First-principles data

Compound & Space group & System & Theory & Remark & Result \\
\hline
MoSi3C4 & P3m1 & - & PBE & - & bulk elastic modulus 214 GPa \\
HfZrO4 & I41/a & - & HSE06 & - & calculated VBM–CBM gap 6.0 eV \\
InGa2Al2N5 & Cm & neutral N vacancy (next to 4 Al), 30-atom cell, from the pure elements & WC & doubtful: it includes the strain energy of another functional's geometry & formation enthalpy 5.2 eV \\
Cd4ZnHgSSe5 & P1 & - & r²SCAN & - & average distance from Zn to its 4 nearest neighbors 2.474 Å \\
W3MoS5TeSe2 & Pm & - & rev-vdW-DF2 & - & V/N 20 A^3/atom \\
AlBN2 & P3m1 & - & HSE06@PBE & - & calculated smallest valence-to-conduction band gap at the same k-point 6.455 eV \\
InGa4As3Sb2 & Cm & - & PBEsol & - & unit cell dimension a 13.90 Å; lattice constant b 4.201 Å; lattice parameter c 10.28 Å; density ρ 5.478 g/cm^3; mean distance to the closest neighbouring atom 2.520 Å; ∠(a, c) of the conventional cell 119.4 degrees \\
Ga2Al2Sb3As & R3m & (11-20) surface plane, 10.8 Å film & rev-vdW-DF2 & - & conduction band minimum below the vacuum level 4.2 eV \\
GaSe & - & Zn-for-Ga substitution (Zn_Ga) in a sheet, 1 in 18 & MACE-MPA-0+D3(BJ) (machine-learned potential) & - & substitution energy E_sub 0.4 eV \\
In2GaAs2Sb & P3m1 & neutral In vacancy (V_In) (site 4 of 4), 36-atom cell, from the pure elements & PBEsol & - & formation enthalpy 1.4 eV \\
In3As2Sb & P3m1 & (11-20) surface plane, 8.8 Å film & r²SCAN & doubtful: it includes the strain energy of another functional's geometry & E_surf 0.5 J/m2 \\
NaLiGa2Te4 & I-4 & (100) surface plane, 13.5 Å film & PBEsol & - & mean distance to the closest neighbouring atom 2.654 Å; slab thickness d between the centres of the outermost atoms 13.71 Å; minimum interatomic distance 2.516 Å \\